Simulation summary

Compound  Space group  Functional  Result
CuTi2O5  C2/m  r²SCAN+U  average volume per atom 11.4 A^3/atom
ordered Hf0.5Zr0.5CoAl4Sb2  I4/mmm  r2SCAN  average volume per atom 20.2 A^3/atom
lithium strontium bismuth selenide (LiSr2BiSe)  P63/mmc  r2SCAN  average volume per atom 30.1 A^3/atom
bismuth copper oxide (Bi3Cu3O11)  Pn-3  r2SCAN  maximum local moment m_max 0.65 μ_B; saturation magnetic polarisation Js 0.25 T; absolute value of the spin polarization at EF 100 %; min(E_non-FM) − EFM 6 meV per magnetic atom